Simulation summary

Formula	Space group	Case	Method	Remark	Substitution energy [eV]
Ni$_{4}$CoHf	F$\bar{4}$3m	gold dopant on a nickel site, 1 out of 16	DFT-LDA	doubtful: it includes the strain energy of another functional's geometry	0.80
CaY2Au2CuIn3	Cm	Pt substituting for Au, 1 in 6	HSE06 hybrid DFT	-	-0.86
Mn$_{2}$InBiO$_{6}$	R3	iron dopant on a manganese site (site 1 of 2), 1 out of 8	TM	doubtful: it includes the strain energy of another functional's geometry	1.67
Ta$_{5}$As$_{2}$P$_{3}$	P$\bar{6}$m2	aluminum dopant on an arsenic site, 1 out of 6	DFT (PBEsol)	-	2.62
Ag$_{2}$Mo$_{5}$	I4/mmm	copper dopant on a silver site, 1 out of 10	MACE-MPA-0 (machine-learned potential)	-	-0.05
Zn$_{2}$Hg$_{2}$MgSe$_{5}$	I$\bar{4}$m2	cadmium dopant on a zinc site, 1 out of 10	vdW-DF	doubtful: it includes the strain energy of another functional's geometry	0.07
Zr$_{5}$Te$_{6}$	P$\bar{3}$m1	iodine dopant on a tellurium site (site 1 of 3), 1 out of 18	PET-MAD-S 1.6 (machine-learned potential)	-	0.57
Ce3AlN	Pm-3m	Pb substituting for Al, 1 in 7	DFT (PBEsol)	-	-0.81
InPd$_{2}$Th$_{2}$	P4/mbm	gallium dopant on an indium site, 1 out of 6	r²SCAN+SOC	-	0.23
CuLaBaO$_{4}$	I4mm	zinc dopant on a copper site, 1 out of 5	AM05	doubtful: it includes the strain energy of another functional's geometry	-1.19
ZrNiCuAl	P-3m1	Cd substituting for Al (next to 6 Ni), 1 in 8	r2SCAN meta-GGA	-	1.67
InAl5N5As	P3m1	Si substituting for In, 1 in 4	PET-MAD-S 1.6 (machine-learned potential)	-	-2.27